Computed values

According to PET-OMat-S (machine-learned potential), the (100) surface of Ba2In (Pnma) (7.8 Å film) has a surface energy per unit area of 0.35 J/m².
At the HISS level, a (001) slab of Y2Pt2In3 intermetallic (C2/m) (film thickness 13.6 Å) (remark: doubtful: it includes the strain energy of another functional's geometry) shows a surface energy per unit area of 1.19 J/m².
According to PET-OMat-S (machine-learned potential), a (101) slab of Mn8Co intermetallic (I4/mmm) (film thickness 6.2 Å) has a surface energy per unit area of 2.66 J/m².
At the HSE06 level, a (110) slab of lithium calcium bromide (Li2CaBr4) (C2/m) (film thickness 16.2 Å) shows a surface energy per unit area of 0.21 J/m².
At the r²SCAN level, a (010) slab of InAlBSb3 (Cm) (film thickness 4.2 Å) shows a surface energy per unit area of 0.44 J/m².
At the HSE06 level, the (11-20) surface of BaPtZnIn (R3m) (9.0 Å film) (remark: doubtful: it includes the strain energy of another functional's geometry) shows a surface energy per unit area of 0.69 J/m².
According to HSE06, a (0001) slab of Ni2ZnAl2 intermetallic (P-3m1) (film thickness 14.6 Å) (remark: doubtful: it includes the strain energy of another functional's geometry) has a surface energy per unit area of 1.74 J/m².
At the HSE06 level, a (010) slab of tungsten molybdenum germanide (WMo2Ge6) (Immm) (film thickness 8.2 Å) (remark: doubtful: it includes the strain energy of another functional's geometry) shows a surface energy per unit area of 1.78 J/m².
At the PET-MAD-S 1.6 (machine-learned potential) level, a (110) slab of Ag2BiSbSe4 (Imma) (film thickness 5.7 Å) shows a surface energy per unit area of 0.17 J/m².
According to r²SCAN, a (001) slab of vanadium nickel silicide (V2NiSi2) (C2/m) (film thickness 22.8 Å) has a surface energy per unit area of 2.59 J/m².
According to HSE06, the (10-10) surface of Rb2NaRhBr6 (P-3m1) (12.7 Å film) has a surface energy per unit area of 0.08 J/m².
At the MACE-MPA-0+D3(BJ) (machine-learned potential) level, a (11-20) slab of Cd3ZnS2Te2 (P3m1) (film thickness 6.4 Å) shows a surface energy per unit area of 0.38 J/m².
At the HISS+SOC level, the (10-10) surface of TiNbSi (P-62m) (5.9 Å film) (remark: doubtful: it includes the strain energy of another functional's geometry) shows a surface energy per unit area of 2.93 J/m².
According to r²SCAN, a (001) slab of yttrium indium telluride (Y5InTe4) (I4/m) (film thickness 9.1 Å) has a surface energy per unit area of 0.53 J/m².
According to PBEsol, a (11-20) slab of Be2Hf intermetallic (P6/mmm) (film thickness 15.1 Å) has a surface energy per unit area of 2.76 J/m².
At the HISS level, a (11-20) slab of HgZn4Se2Te3 (R3m) (film thickness 8.5 Å) (remark: doubtful: it includes the strain energy of another functional's geometry) shows a surface energy per unit area of 0.22 J/m².